Computed values

crystal	symmetry	method	mean density of states in a window of roughly ±0.4 eV centred on EF [states/eV per atom]
La₂Pd₂In	P4/mbm, no. 127	HSE06	0.523
Mg₃Y₃Pt₂Cu	P31m, no. 157	HSE12	0.539